DFT results

Crystal & Case & Method & Remark & Closest Ir···Ir contact [Å] & min. Ir-to-Ta NN distance [Å] & Closest Ta···Ta contact [Å] \\
\hline
amorphous Ir35Ta65 & melt-quenched & PBEsol & not fully relaxed; a learned potential made the glass & 2.53 & 2.42 & 2.55 \\